Simulation summary

| crystal | system | theory | remark | result |
|---|---|---|---|---|
| adsorbate-free Mo (110) facet | surface Mo atom (bonded to 10 Mo, and to O and C of the adsorbate; 0.1 Å above the adsorbate-free surface's top heavy atom; one of 3 alike) beside intact adsorbed Mo(CO)6, θ = 0.89 nm⁻² | RPBE ΔSCF on r²SCAN+rVV10 geometries | its lab check passed, but had no case like this; partly dissociated, with a bond stretched by over 18% | core-level Mo 3d5/2 binding energy (from the Fermi level, calibrated to one measured line) 227.94 eV; core-level Mo 3d5/2 binding-energy shift (relative to the substrate's own line) 0.04 eV |
| bare Ru(0001) | reaction SiH3(nBu) → C4H11Si* + H* (by C-H scission; SiH3(nBu) = butylsilane), 1.01 nm² cell, gas at 10 Pa | transition-state theory on optB88-vdW//r²SCAN+rVV10 | r2SCAN+rVV10 missed its lab check on sticking probabilities; other bonds change too; with estimated vibrations | log10 of the net rate per site in s⁻¹, ignoring competing reactions (150 °C) 4.4; log10 of the net rate per site in s⁻¹, ignoring competing reactions (250 °C) 4.4; log10 of the net rate per site in s⁻¹, ignoring competing reactions (350 °C) 4.4; log10 of the net rate per site in s⁻¹, ignoring competing reactions (450 °C) 4.3 |
| missing O atom near the interface of amorphous Al₂O₃ with amorphous In₃GaZn₂O₈ | 5.2 Å from interface 2 in a-In₃GaZn₂O₈, coordinated by 2 In and 2 Zn | HISS | one site in one model; one charge is only metastable; the glass itself may hold the carrier; a lower structure may be missing; the same calculation in HSE06 missed its lab check | transition level above valence band of amorphous In3GaZn2O8 (+2/+1) 3.62 eV |
| AlN | substitutional Ce impurity at the Al site (Ce_{Al}) | DD-RSH-CAM | not checked against measurements | zero phonon line (hole capture at charge 0) 3.22 eV; relaxation energy (hole capture at charge 0) 0.88 eV; mean phonon energy (hole capture at charge 0) 85 meV; lower bound on the Huang Rhys factor (hole capture at charge 0) 10.4; classical barrier to nonradiative capture (hole capture at charge 0) 1.57 eV; emission peak if radiative (hole capture at charge 0) 2.35 eV |